At the PBE level, C14 Laves phase EuMg<sub>2</sub> shows a ΔE<sub>f</sub> of -0.13 eV per atom.